First-principles data

ReTe₂ (space group Pa-3), (110) facet, 9.2 Å film by PET-MAD-S 1.6 (machine-learned potential) => specific surface energy 1.04 J m⁻²
NiCoSi₂ (space group Pmn2₁), (100) facet, 9.5 Å film by PET-OMat-S (machine-learned potential) => specific surface energy 1.91 J m⁻²
MoTiN (space group I4₁md), (110) facet, 5.9 Å film by DFT-LDA (remark: doubtful: it includes the strain energy of another functional's geometry) => specific surface energy 3.12 J m⁻²
Ga₂AlIn₃P₃As₃ (space group P31m), (10-10) facet, 12.3 Å film by PBE+D3(BJ) => specific surface energy 0.57 J m⁻²
Ba₂N (space group R-3m), (10-11) facet, 6.7 Å film by AM05 => specific surface energy 0.44 J m⁻²
CuAl (space group P-6m2), (11-20) facet, 9.8 Å film by revPBE (remark: doubtful: it includes the strain energy of another functional's geometry) => specific surface energy 1.02 J m⁻²
In (space group Im-3m), (001) facet, 13.3 Å film by DFT (PBEsol) (remark: doubtful: it includes the strain energy of another functional's geometry) => specific surface energy 0.58 J m⁻² [experiment: In (I4/mmm): mean surface energy = 0.63 J/m² (generally measured just below melting point)]
hcp Ag (space group P63/mmc), (0001) surface, 12.0 Å film by PET-MAD-S 1.6 (machine-learned potential) => specific surface energy 0.90 J m⁻² [experiment: Ag (Fm-3m): mean surface energy = 1.14 J/m²]
WTa (space group Cmmm), (100) facet, 4.8 Å film by DFT (PBEsol) => specific surface energy 3.74 J m⁻²
wurtzite ZnS (space group P6₃mc), (10-10) facet, 16.4 Å film by DFT (PBE) (remark: doubtful: it includes the strain energy of another functional's geometry) => specific surface energy 0.38 J m⁻²
In₃PAs₂ (space group C2), (100) facet, 6.3 Å film by SevenNet-l3i5+D3(BJ) (machine-learned potential) => specific surface energy 0.73 J m⁻²
ReNbSi (space group P-62m), (10-10) facet, 5.9 Å film by CHGNet 0.3.0 (machine-learned potential) => specific surface energy 1.43 J m⁻²
NiFeB₂ (space group Pmc2₁), (010) facet, 11.7 Å film by DFT (PBEsol) => specific surface energy 3.12 J m⁻²
Ga₂NAs (space group R3m), (11-20) facet, 3.6 Å film by PET-MAD-S 1.6 (machine-learned potential) => specific surface energy 0.22 J m⁻²
TiZrHfN₃ (space group Imm2), (010) facet, 9.0 Å film by MACE-MPA-0 (machine-learned potential) => specific surface energy 1.33 J m⁻²
CdGePAs (space group R3m), (11-20) facet, 4.1 Å film by DFT (PBE) (remark: doubtful: it includes the strain energy of another functional's geometry) => specific surface energy 0.16 J m⁻²
SnMgN₂ (space group R3m), (11-20) facet, 5.1 Å film by DFT (r2SCAN) (remark: doubtful: it includes the strain energy of another functional's geometry) => specific surface energy 1.59 J m⁻²
CuZrSiAs (space group P4/nmm), (100) facet, 7.3 Å film by optB88-vdW (remark: doubtful: it includes the strain energy of another functional's geometry) => specific surface energy 1.79 J m⁻²
Nb₂BP (space group P6₃/mmc), (11-20) facet, 8.4 Å film by DFT (PBE) => specific surface energy 2.84 J m⁻²
PtCo (space group Pmma), (001) facet, 9.1 Å film by MACE-MPA-0 (machine-learned potential) => specific surface energy 1.76 J m⁻²
NiCoAs₂ (space group P-3m1), (11-20) facet, 5.4 Å film by DFT (PBE) => specific surface energy 1.14 J m⁻²
Cu2GaAlO4 (space group P-3m1), (11-20) surface, 4.4 Å film by MACE-MPA-0 (machine-learned potential) => specific surface energy 1.14 J m⁻²
NiAs-type ZrTe (space group P63/mmc), (11-20) surface, 5.6 Å film by DFT (PBE) => specific surface energy 0.84 J m⁻²
Pd2GeSi (space group Pmc21), (010) surface, 18.8 Å film by PET-OMAD-S (machine-learned potential) => specific surface energy 1.63 J m⁻²
BiAgOTe (space group P4/nmm), (100) facet, 8.1 Å film by DFT (PBE) (remark: doubtful: it includes the strain energy of another functional's geometry) => specific surface energy 0.40 J m⁻²
In2GaP3 (space group P3m1), (11-20) surface, 8.1 Å film by DFT-LDA (remark: doubtful: it includes the strain energy of another functional's geometry) => specific surface energy 0.78 J m⁻²
NiIrSi₂ (space group Pmc2₁), (010) facet, 11.9 Å film by PET-OMat-S (machine-learned potential) => specific surface energy 2.56 J m⁻²
Al₂CoMn (space group P4/mmm), (110) facet, 4.0 Å film by PET-OMat-S (machine-learned potential) => specific surface energy 1.91 J m⁻²
CoPt2Ni2 (space group Imm2), (010) surface, 3.6 Å film by DFT (r2SCAN) (remark: doubtful: it includes the strain energy of another functional's geometry) => specific surface energy 2.10 J m⁻²
Ni₅Pt (space group Pmmm), (110) facet, 6.3 Å film by PET-OMat-S (machine-learned potential) => specific surface energy 1.87 J m⁻²
L11 CuPt, (11-20) facet, 6.8 Å film by DFT (PBEsol) => specific surface energy 2.22 J m⁻²
Si₂CGe (space group I-42d), (110) facet, 5.3 Å film by DFT (r2SCAN) => specific surface energy 1.53 J m⁻²